Within RPBE//rev-vdW-DF2, CI on the (0001) surface of ruthenium (remark: the same calculation in rev-vdW-DF2 missed its lab check) is found to have a ΔE_form with CH4, HI and H2 gases as the energy reference of 1.18 eV. an isolated neutral Sc–Bi atom pair (lowest electronic state found, relative to the separated-atom limit) was studied in scalar-relativistic CCSD(T) (remark: not checked against measurements), where its interatomic potential at 0.45 Å equals 3227.4 eV, its interatomic potential at 0.5 Å equals 2361.2 eV, its interatomic potential at 0.6 Å equals 1334.5 eV, its interatomic potential at 0.7 Å equals 779.5 eV, its interatomic potential at 0.8 Å equals 477.6 eV and its interatomic potential at 0.9 Å equals 305.9 eV.